Relaxed structures from a DFT study of interstitial O at the threading screw (c-type) dislocation in GaN (P63mc)

They can include metastable forms and reference structures, such as a clean host or a free molecule. Learned potentials proposed many of the starting structures, and made any amorphous part.

The defect in the dipole's cell (Ga336N336O, charge +2), relaxed in r2SCAN:
673
Lattice="17.5781 -19.2567 2.5678 20.6375 19.2567 -2.5087 0 0 10.3674" pbc="T T T"
N 15.384 13.296 -1.361
N 16.963 10.536 -1.324
N 23.309 10.568 -1.306
N 24.898 13.328 -1.292
N 20.136 10.554 -1.237
N 18.551 13.31 -1.172
N 21.725 13.325 -1.154
N 23.302 16.091 -0.985
Ga 13.742 8.695 -0.903
Ga 26.515 8.735 -0.898
N 20.133 16.079 -0.932
Ga 15.346 11.441 -0.778
Ga 15.333 5.95 -0.653
Ga 24.892 6.011 -0.694
Ga 16.934 8.701 -0.674
Ga 23.316 8.739 -0.672
Ga 24.924 11.479 -0.735
Ga 20.126 8.72 -0.595
Ga 18.536 11.455 -0.606
Ga 21.729 11.473 -0.593
Ga 18.526 5.967 -0.507
Ga 21.712 5.987 -0.518
Ga 16.948 14.193 -0.544
Ga 23.328 14.222 -0.505
Ga 23.285 3.254 -0.355
Ga 20.137 14.208 -0.446
Ga 16.935 3.215 -0.326
Ga 20.116 3.23 -0.281
N 4.255 3.245 -0.247
Ga 18.55 16.948 -0.215
Ga 21.724 16.963 -0.214
Ga 12.191 0.462 0.02
Ga 15.369 0.467 -0.008
Ga 18.542 0.471 0.004
Ga 21.698 0.486 0.012
Ga 24.825 0.519 -0.016
N 32.809 3.202 0.024
N 7.499 3.235 0.061
N 9.264 0.39 0.234
Ga 2.644 2.291 0.237
Ga 23.351 -2.267 0.397
Ga 5.834 2.289 0.356
Ga 34.478 2.264 0.404
Ga 13.815 -2.285 0.479
N 9.052 5.956 0.508
N 31.228 5.96 0.463
N 28.235 -3.175 0.557
Ga 26.532 -2.246 0.651
Ga 31.266 2.247 0.695
N 29.575 3.21 0.663
N 10.616 8.713 0.709
N 29.654 8.728 0.726
N 29.785 -5.949 0.846
Ga 24.959 -5.031 0.807
N 8.946 -3.148 0.773
N 10.739 3.218 0.81
N 7.429 -5.928 0.915
Ga 12.237 -5.025 0.904
Ga 10.63 -2.244 0.936
Ga 9.052 2.386 0.875
Ga 7.395 5.034 0.877
Ga 32.878 5.026 0.85
N 28.052 5.969 0.914
N 12.216 5.951 0.978
Ga 10.647 -7.771 1.136
Ga 26.557 -7.791 1.102
N 13.785 8.706 1.052
N 26.479 8.736 1.058
Ga 28.132 -5.028 1.232
N 31.402 -3.188 1.219
Ga 8.982 7.78 1.16
N 15.38 11.454 1.175
N 24.895 11.499 1.22
N 5.817 -3.165 1.315
N 26.373 3.273 1.293
Ga 29.712 5.06 1.301
N 15.361 5.927 1.304
N 24.862 5.996 1.261
N 16.953 8.695 1.28
N 23.295 8.738 1.281
N 18.545 11.468 1.347
Ga 9.061 -4.985 1.359
N 13.791 3.141 1.44
Ga 10.579 5.025 1.397
N 18.536 5.941 1.447
N 21.707 5.96 1.436
N 20.125 8.714 1.358
N 21.717 11.487 1.36
N 16.971 14.225 1.409
N 23.308 14.254 1.45
Ga 7.476 -7.769 1.492
Ga 29.732 -7.8 1.471
Ga 12.157 7.788 1.548
Ga 28.11 7.819 1.532
N 20.135 14.238 1.507
N 34.544 -3.184 1.553
Ga 29.746 -2.346 1.597
N 16.955 3.17 1.631
N 23.284 3.202 1.601
Ga 31.337 -5.072 1.726
N 7.166 -0.372 1.662
N 27.89 0.511 1.681
Ga 28.014 2.489 1.705
N 20.125 3.187 1.675
Ga 13.75 10.537 1.667
Ga 26.521 10.575 1.71
N 18.551 16.992 1.739
N 21.718 17.002 1.741
Ga 5.879 -5.03 1.783
N 4.177 -0.391 1.809
Ga 26.481 5.131 1.796
Ga 15.338 7.784 1.849
Ga 24.91 7.844 1.839
Ga 7.401 -2.252 1.887
N 1.052 -0.413 1.862
N 29.998 -0.367 1.93
N 33.022 -0.403 1.906
N 36.132 -0.423 1.94
N 15.399 0.397 1.947
N 24.878 0.437 1.947
Ga 13.742 5.028 1.873
Ga 16.945 10.53 1.906
Ga 23.326 10.574 1.925
Ga 15.365 13.26 1.871
Ga 24.931 13.322 1.936
N 12.243 0.292 1.975
N 18.562 0.422 1.959
N 21.726 0.434 1.968
Ga 18.533 7.796 2.001
Ga 21.723 7.817 1.998
Ga 20.135 10.551 1.994
Ga 12.22 2.22 2.054
Ga 16.934 5.045 2.1
Ga 23.307 5.082 2.072
Ga 18.547 13.284 2.059
Ga 21.736 13.306 2.076
Ga 4.26 -2.279 2.191
Ga 32.957 -2.312 2.205
N 29.173 0.533 2.185
N 2.631 2.353 2.193
Ga 20.123 5.06 2.159
Ga 23.332 16.058 2.243
N 15.404 -16.029 2.318
N 18.618 -16.02 2.258
N 17.003 -2.338 2.277
N 20.19 -2.326 2.264
Ga 8.806 0.345 2.308
Ga 15.364 2.289 2.318
Ga 24.872 2.342 2.259
N 5.812 2.383 2.304
Ga 20.142 16.038 2.298
N 13.827 -2.363 2.431
N 23.385 -2.318 2.355
Ga 18.537 2.303 2.396
Ga 21.708 2.318 2.39
N 34.477 2.337 2.365
N 17.004 -13.29 2.507
N 20.215 -13.282 2.515
N 18.604 -5.074 2.487
N 21.801 -5.064 2.543
N 18.607 -10.549 2.609
N 17.005 -7.816 2.63
N 20.208 -7.808 2.622
N 15.41 -5.084 2.582
N 26.602 -2.313 2.622
Ga 2.626 0.465 2.596
Ga 5.728 0.476 2.586
N 13.791 -13.296 2.656
N 23.428 -13.284 2.696
N 15.401 -10.556 2.684
N 21.814 -10.545 2.69
Ga 16.981 -0.455 2.699
Ga 20.14 -0.447 2.703
Ga 23.289 -0.43 2.732
Ga 34.596 0.442 2.718
Ga 37.708 0.455 2.682
N 31.303 2.374 2.668
Ga 17.032 -16.972 2.813
N 13.807 -7.821 2.792
N 23.409 -7.8 2.767
N 24.998 -5.049 2.761
Ga 13.833 -0.461 2.751
Ga 26.393 -0.423 2.768
Ga 31.636 0.516 2.816
N 8.967 2.272 2.83
N 7.424 5.064 2.831
N 32.858 5.081 2.806
N 12.197 -10.543 2.905
N 25.016 -10.543 2.927
N 12.226 -5.094 2.856
N 10.674 -2.423 2.895
Ga 18.594 -3.206 2.979
Ga 21.77 -3.196 3.022
Ga 4.213 3.216 2.98
Ga 15.426 -14.223 3.132
Ga 18.614 -14.218 3.065
N 10.606 -7.775 3.092
N 26.601 -7.782 3.058
Ga 15.43 -3.214 3.065
Ga 10.713 -0.537 3.107
N 9.029 7.771 3.118
Ga 21.798 -14.217 3.151
Ga 17.017 -11.47 3.24
Ga 20.201 -11.465 3.245
Ga 17.016 -5.965 3.204
Ga 20.193 -5.957 3.188
N 28.196 -5.019 3.19
Ga 24.958 -3.177 3.203
Ga 32.933 3.22 3.241
Ga 15.425 -8.721 3.341
Ga 18.607 -8.715 3.26
Ga 21.789 -8.71 3.331
Ga 23.372 -5.95 3.324
N 9.007 -4.993 3.32
Ga 7.382 3.182 3.274
N 29.654 5.026 3.256
Ga 13.829 -11.468 3.387
Ga 23.383 -11.466 3.41
N 7.431 -7.755 3.449
N 29.778 -7.783 3.428
Ga 13.845 -5.977 3.381
Ga 12.295 -3.243 3.361
N 10.625 4.974 3.358
N 12.2 7.757 3.506
N 28.069 7.79 3.488
Ga 12.236 -8.705 3.566
Ga 24.969 -8.71 3.552
Ga 26.546 -5.944 3.634
N 29.888 -2.353 3.567
O 27.972 2.498 3.619
N 13.785 10.534 3.622
Ga 10.651 -11.46 3.673
Ga 10.651 -5.934 3.722
N 31.397 -5.06 3.676
N 5.844 -4.98 3.741
Ga 8.978 5.926 3.733
Ga 31.306 5.955 3.697
N 26.486 10.563 3.665
Ga 28.16 -3.194 3.759
N 7.429 -2.17 3.846
Ga 29.745 3.198 3.808
N 13.79 4.988 3.83
N 26.453 5.068 3.753
N 15.371 7.768 3.804
N 24.888 7.816 3.792
N 15.376 13.305 3.822
Ga 9.062 -8.691 3.894
Ga 28.143 -8.713 3.889
Ga 10.567 8.696 3.937
N 16.961 10.54 3.859
N 20.135 10.556 3.947
N 23.308 10.569 3.879
N 24.896 13.329 3.892
Ga 9.079 -3.165 3.978
N 12.237 2.176 4
Ga 10.562 3.137 4.003
N 23.298 5.046 4.025
N 18.546 7.783 3.954
N 21.718 7.8 3.951
Ga 29.702 8.723 3.953
N 18.545 13.316 4.013
N 21.721 13.327 4.03
Ga 29.737 -5.966 4.072
Ga 7.478 -5.928 4.143
N 4.258 -2.231 4.147
N 16.959 5.014 4.054
N 20.13 5.03 4.112
Ga 28.115 5.975 4.14
N 32.984 -2.269 4.157
N 24.883 2.289 4.213
Ga 12.148 5.931 4.206
N 23.297 16.093 4.199
N 15.375 2.247 4.272
N 18.548 2.266 4.35
N 21.72 2.278 4.344
Ga 13.744 8.696 4.281
Ga 26.519 8.733 4.287
N 20.121 16.084 4.253
Ga 31.383 -3.294 4.442
Ga 15.343 11.447 4.405
Ga 24.924 11.479 4.449
Ga 5.901 -3.174 4.541
Ga 29.93 -0.673 4.541
N 2.658 0.505 4.548
N 5.855 0.539 4.518
Ga 26.462 3.312 4.549
Ga 15.335 5.95 4.531
Ga 24.9 6.013 4.496
Ga 16.934 8.703 4.51
Ga 23.318 8.739 4.513
N 37.697 0.495 4.636
Ga 20.126 8.721 4.589
Ga 18.534 11.458 4.578
Ga 21.728 11.474 4.591
Ga 16.94 14.201 4.64
N 13.769 -0.511 4.707
N 16.964 -0.492 4.653
N 20.14 -0.483 4.657
N 23.292 -0.475 4.686
N 26.352 -0.479 4.71
N 31.426 0.435 4.735
N 34.54 0.485 4.674
Ga 13.734 3.2 4.663
Ga 18.528 5.967 4.676
Ga 21.716 5.986 4.667
Ga 20.133 14.212 4.738
Ga 23.326 14.223 4.679
N 17.024 -16.917 4.77
Ga 34.541 -3.243 4.78
Ga 23.304 3.257 4.826
N 18.587 -3.229 4.934
Ga 7.511 -0.402 4.902
N 4.256 3.245 4.937
Ga 16.939 3.215 4.858
Ga 20.125 3.231 4.904
N 18.609 -14.172 5.019
N 15.383 -3.236 5.021
N 21.79 -3.224 4.979
Ga 4.271 -0.448 5.044
Ga 18.533 16.952 4.971
Ga 21.717 16.964 4.971
N 15.412 -14.178 5.087
N 21.805 -14.163 5.104
N 20.203 -5.965 5.142
Ga 1.082 -0.462 5.095
N 10.462 -0.407 5.087
Ga 27.961 0.302 5.087
N 17.006 -11.441 5.193
N 20.208 -11.436 5.197
N 18.605 -8.704 5.212
N 16.997 -5.97 5.158
N 24.989 -3.231 5.167
Ga 33.003 -0.531 5.169
Ga 36.135 -0.48 5.177
Ga 12.192 0.462 5.204
Ga 15.37 0.467 5.176
Ga 18.545 0.472 5.189
Ga 21.704 0.488 5.199
Ga 24.829 0.531 5.185
N 7.499 3.234 5.245
N 32.832 3.216 5.203
N 13.804 -11.442 5.341
N 15.4 -8.707 5.294
N 21.809 -8.705 5.284
N 13.789 -5.967 5.337
N 23.405 -5.968 5.28
N 12.16 -3.21 5.324
N 23.411 -11.445 5.363
N 9.264 0.39 5.419
Ga 2.646 2.291 5.422
Ga 15.451 -16.05 5.545
Ga 18.622 -16.044 5.486
N 12.195 -8.706 5.522
N 25.012 -8.713 5.508
Ga 16.992 -2.286 5.507
Ga 20.172 -2.28 5.493
Ga 5.835 2.289 5.54
N 10.608 -11.466 5.631
N 26.612 -5.951 5.593
Ga 23.35 -2.267 5.58
Ga 34.49 2.27 5.593
Ga 17.023 -13.297 5.737
Ga 20.201 -13.293 5.744
N 10.586 -5.939 5.681
Ga 18.597 -5.038 5.717
N 28.242 -3.17 5.721
Ga 13.815 -2.285 5.663
N 31.225 5.942 5.656
N 9.052 5.954 5.692
Ga 18.607 -10.543 5.84
N 28.193 -8.722 5.846
Ga 15.416 -5.04 5.813
Ga 21.779 -5.035 5.773
N 29.571 3.139 5.761
Ga 13.848 -13.292 5.883
Ga 23.38 -13.3 5.923
Ga 15.426 -10.544 5.914
Ga 21.79 -10.545 5.92
N 9.017 -8.703 5.85
Ga 17.012 -7.792 5.861
Ga 20.196 -7.79 5.852
Ga 26.516 -2.337 5.875
Ga 31.292 2.272 5.878
N 10.617 8.709 5.893
N 29.654 8.721 5.91
Ga 13.828 -7.792 6.023
Ga 23.378 -7.796 5.997
N 29.785 -5.951 6.027
Ga 24.952 -5.044 5.993
N 8.945 -3.148 5.957
N 10.74 3.217 5.995
Ga 32.886 5.028 6.041
Ga 12.24 -10.542 6.134
N 7.428 -5.927 6.099
Ga 12.237 -5.024 6.088
Ga 10.63 -2.244 6.12
Ga 9.052 2.385 6.059
Ga 7.395 5.032 6.061
N 28.067 5.948 6.095
Ga 24.975 -10.556 6.154
N 12.218 5.949 6.162
N 13.787 8.701 6.236
N 26.485 8.724 6.242
Ga 10.647 -7.77 6.32
Ga 26.559 -7.792 6.284
Ga 8.982 7.778 6.344
Ga 28.139 -5.026 6.411
N 31.364 -3.165 6.386
N 24.894 5.955 6.447
N 15.386 11.443 6.358
N 24.898 11.494 6.404
Ga 9.061 -4.984 6.543
N 5.815 -3.165 6.499
N 26.505 3.163 6.488
Ga 29.703 4.993 6.466
N 15.364 5.924 6.488
N 16.957 8.69 6.463
N 20.131 8.709 6.542
N 23.307 8.723 6.466
N 18.549 11.465 6.531
N 21.722 11.482 6.544
N 13.793 3.14 6.624
Ga 10.579 5.024 6.58
N 18.542 5.936 6.631
N 21.72 5.949 6.621
N 16.976 14.223 6.593
N 23.31 14.252 6.633
Ga 7.476 -7.769 6.676
Ga 29.733 -7.8 6.656
N 34.52 -3.17 6.737
Ga 12.158 7.785 6.732
Ga 28.115 7.801 6.715
N 20.138 14.237 6.691
Ga 29.716 -2.286 6.843
N 7.164 -0.371 6.846
N 16.961 3.168 6.815
N 23.323 3.182 6.782
Ga 31.327 -5.055 6.906
N 20.141 3.182 6.858
Ga 13.754 10.531 6.851
Ga 26.523 10.567 6.892
N 18.554 16.992 6.923
N 21.72 17.002 6.924
Ga 5.878 -5.03 6.967
N 1.036 -0.41 7.049
N 4.171 -0.39 6.993
N 28.223 0.301 7.012
Ga 28.118 2.275 7.008
Ga 26.522 5.07 6.975
Ga 15.341 7.781 7.032
Ga 24.923 7.819 7.021
Ga 7.399 -2.252 7.072
N 32.899 -0.391 7.121
N 36.085 -0.415 7.131
N 15.403 0.396 7.131
N 18.572 0.42 7.143
N 24.952 0.405 7.138
Ga 13.744 5.027 7.057
Ga 16.95 10.524 7.09
Ga 23.332 10.564 7.108
Ga 15.375 13.247 7.052
Ga 24.932 13.319 7.12
N 29.534 -0.321 7.211
N 12.244 0.291 7.159
N 21.753 0.426 7.154
Ga 12.222 2.22 7.238
Ga 18.537 7.792 7.184
Ga 21.73 7.809 7.181
Ga 20.139 10.547 7.177
Ga 18.551 13.282 7.242
Ga 16.938 5.043 7.283
Ga 20.13 5.055 7.343
Ga 23.322 5.065 7.256
Ga 21.739 13.302 7.259
N 18.621 -16.019 7.442
Ga 4.257 -2.278 7.375
N 20.194 -2.327 7.448
Ga 32.917 -2.314 7.397
N 2.625 2.353 7.377
Ga 23.333 16.057 7.426
N 15.412 -16.026 7.502
N 17.005 -2.338 7.461
N 23.396 -2.328 7.538
Ga 8.805 0.344 7.493
Ga 15.368 2.288 7.502
Ga 24.911 2.31 7.451
N 5.809 2.383 7.488
Ga 20.144 16.038 7.481
N 13.828 -2.363 7.614
Ga 18.545 2.301 7.579
Ga 21.727 2.311 7.574
N 34.447 2.339 7.55
N 17.006 -13.288 7.691
N 20.216 -13.282 7.698
N 18.604 -5.073 7.67
N 21.801 -5.066 7.727
N 13.795 -13.292 7.84
N 18.607 -10.549 7.793
N 17.005 -7.816 7.814
N 20.207 -7.809 7.805
N 15.41 -5.084 7.766
N 26.617 -2.379 7.827
Ga 2.616 0.465 7.78
Ga 5.724 0.476 7.77
N 31.225 2.402 7.85
N 23.428 -13.286 7.88
N 15.401 -10.555 7.868
N 21.814 -10.546 7.874
N 24.995 -5.063 7.947
Ga 13.835 -0.461 7.935
Ga 16.986 -0.455 7.883
Ga 20.153 -0.448 7.887
Ga 23.323 -0.44 7.919
Ga 34.523 0.445 7.909
Ga 31.405 0.532 7.936
Ga 37.681 0.455 7.867
Ga 17.037 -16.97 7.999
N 13.806 -7.822 7.976
N 23.407 -7.805 7.951
N 12.226 -5.095 8.04
Ga 26.484 -0.484 7.962
N 8.965 2.272 8.014
N 7.422 5.064 8.014
N 32.847 5.069 7.996
N 12.194 -10.549 8.09
N 25.015 -10.547 8.11
N 10.674 -2.423 8.079
Ga 18.615 -14.218 8.249
N 26.598 -7.795 8.24
Ga 15.431 -3.214 8.249
Ga 18.596 -3.205 8.163
Ga 21.774 -3.197 8.207
Ga 4.21 3.216 8.164
Ga 15.429 -14.221 8.317
Ga 21.798 -14.218 8.335
N 10.605 -7.777 8.276
Ga 10.714 -0.537 8.29
N 9.028 7.771 8.301
Ga 17.017 -11.469 8.424
Ga 20.201 -11.466 8.429
Ga 18.607 -8.714 8.443
Ga 17.016 -5.964 8.388
Ga 20.192 -5.957 8.372
N 28.197 -5.06 8.371
Ga 24.954 -3.196 8.408
Ga 32.885 3.201 8.432
N 29.626 5.014 8.436
Ga 15.425 -8.721 8.525
Ga 21.787 -8.713 8.515
Ga 23.368 -5.956 8.511
N 9.007 -4.994 8.503
Ga 12.295 -3.244 8.545
Ga 7.38 3.182 8.457
N 10.623 4.973 8.542
Ga 13.829 -11.467 8.572
Ga 23.382 -11.468 8.593
N 7.431 -7.759 8.633
N 29.781 -7.796 8.612
Ga 13.845 -5.978 8.565
Ga 12.234 -8.708 8.75
Ga 24.967 -8.716 8.736
N 12.199 7.757 8.69
N 28.064 7.792 8.672
Ga 26.543 -5.961 8.818
N 29.915 -2.467 8.778
N 13.785 10.533 8.807
N 26.486 10.564 8.848
Ga 10.646 -11.473 8.858
Ga 10.651 -5.936 8.906
N 31.411 -5.083 8.857
N 5.845 -4.982 8.925
N 26.44 5.063 8.923
Ga 8.977 5.926 8.917
Ga 31.287 5.944 8.87
Ga 28.176 -3.255 8.966
N 7.43 -2.171 9.03
N 27.923 2.284 8.976
N 13.789 4.988 9.014
N 15.37 7.767 8.988
N 24.886 7.815 8.973
Ga 9.061 -8.696 9.078
Ga 28.144 -8.719 9.073
Ga 29.618 3.217 9.073
N 18.546 7.782 9.137
N 21.717 7.799 9.134
Ga 10.566 8.696 9.12
Ga 29.7 8.721 9.137
Ga 9.079 -3.166 9.161
N 12.236 2.176 9.183
Ga 10.56 3.137 9.185
N 16.956 5.014 9.237
N 23.29 5.043 9.208
Ga 29.747 -5.981 9.255
Ga 7.478 -5.931 9.326
N 32.988 -2.278 9.343
N 4.259 -2.232 9.33
N 20.126 5.03 9.296
Ga 28.095 5.979 9.322
Ga 29.749 -0.679 9.405
N 24.837 2.278 9.397
Ga 12.147 5.931 9.39
N 15.372 2.247 9.455
N 18.542 2.265 9.532
N 21.703 2.276 9.526
Ga 31.406 -3.322 9.643
Ga 5.902 -3.176 9.724
N 2.656 0.505 9.731
N 5.854 0.539 9.701
Ga 26.433 3.297 9.704
N 16.961 -0.494 9.836
N 20.134 -0.485 9.839
N 37.691 0.494 9.818
Ga 13.732 3.2 9.847
N 13.767 -0.512 9.89
N 23.279 -0.483 9.867
N 26.352 -0.489 9.897
N 31.325 0.395 9.902
N 34.52 0.483 9.853
N 17.012 -16.917 9.954
Ga 34.546 -3.242 9.964
Ga 27.933 0.534 10.01
N 18.586 -3.231 10.118
Ga 7.511 -0.402 10.085
N 18.606 -14.173 10.203
N 15.383 -3.237 10.204
N 21.789 -3.226 10.162
Ga 4.27 -0.448 10.227
N 15.406 -14.182 10.271
N 21.803 -14.163 10.288
N 16.997 -5.971 10.341
N 20.203 -5.966 10.325
Ga 1.079 -0.461 10.276
Ga 32.944 -0.514 10.307
N 10.462 -0.407 10.27
N 17.004 -11.443 10.377
N 20.207 -11.437 10.381
N 18.604 -8.705 10.396
N 25.001 -3.22 10.363
Ga 36.121 -0.478 10.352
N 13.801 -11.448 10.526
N 23.41 -11.445 10.547
N 15.399 -8.709 10.479
N 21.809 -8.704 10.468
N 13.789 -5.968 10.52
N 23.409 -5.965 10.466
N 12.16 -3.21 10.508
Ga 15.432 -16.055 10.729
Ga 18.614 -16.046 10.67
N 12.193 -8.709 10.706
N 25.012 -8.713 10.693
Ga 16.991 -2.286 10.69
Ga 20.171 -2.281 10.676
N 10.602 -11.472 10.814
N 26.611 -5.954 10.777
Ga 17.018 -13.3 10.92
Ga 20.198 -13.294 10.928
N 10.586 -5.94 10.864
Ga 18.597 -5.039 10.901
Ga 18.606 -10.545 11.023
N 9.017 -8.704 11.034
N 28.192 -8.722 11.031
Ga 17.012 -7.794 11.045
Ga 20.195 -7.791 11.036
Ga 15.416 -5.041 10.996
Ga 21.78 -5.035 10.956
Ga 13.838 -13.3 11.068
Ga 23.378 -13.3 11.107
Ga 15.423 -10.547 11.098
Ga 21.79 -10.545 11.103
Ga 13.827 -7.793 11.206
Ga 23.379 -7.793 11.181
Ga 24.974 -10.555 11.338
Ga 12.236 -10.547 11.316
